[r2SCAN+rVV10] Mg2Fr2Po3 (C2/m): atomic volume = 43.7 Å³/atom
[r2SCAN+U] Cr4FeLiO8 (F-43m): lithium electric field gradient (V_zz) = 0.00 ×10²¹ V/m², iron electric field gradient (V_zz) = -0.34 ×10²¹ V/m², electric field gradient asymmetry η at the iron nucleus = 0.00, chromium electric field gradient (V_zz) = -1.13 ×10²¹ V/m², electric field gradient asymmetry η at the chromium nucleus = 0.60, absolute value of the nuclear quadrupole coupling constant of chromium = 4.10 MHz
[r²SCAN] Sn2ZnCa2 (C2/m): ω_p = 1.74 eV, RMS Fermi velocity = 3.80 ×10⁵ m/s, ρλ = 70.8 ×10⁻¹⁶ Ω m², minimum plasma energy ħω_p = 1.42 eV, maximum plasma energy ħω_p = 2.05 eV, electrical resistivity times electron mean free path (ρ·λ) for transport along the best axis = 53.6 ×10⁻¹⁶ Ω m²
[r²SCAN] Ni4CuSi (C2/m): energy width ΔE of the hyperbolic window = 0.00 eV, average interband ε₂ between 800 and 2500 nm = 42
[HSE06] C7H5N5O3 (Pnma): calculated smallest valence-to-conduction band separation at the same k-point = 2.45 eV, bandgap calculated with spin–orbit coupling (SOC) = 2.45 eV
[r2SCAN shifted to the HSE06 gap] alpha-HC(NH2)2SnI3 (Amm2): calculated optical absorption onset relative to E_g = 0.15 eV, direct-transition absorption onset at α = 10 × 10⁴ cm⁻¹ = 1.94 eV, direct absorption coefficient at 589 nm = 15 per μm, theoretical maximum power conversion efficiency of a 0.5 μm thick solar cell from direct absorption = 28.6 %
[r2SCAN+rVV10] C10H16Li4N2O10 (P-1): elastic stiffness C24 = -1.8 GPa, elastic stiffness C25 = -2.6 GPa, elastic stiffness C26 = -15.0 GPa, elastic stiffness C34 = -0.7 GPa, elastic stiffness C35 = -4.5 GPa, elastic stiffness C36 = -7.6 GPa
[r2SCAN+U shifted to the HSE06 gap] SnCr2K2O6 (C2/m): refractive index n for 589 nm light polarised normal to (001) = 1.80, a-axis refractive index at 589 nm = 1.95, refractive index along the b axis at 589 nm = 1.95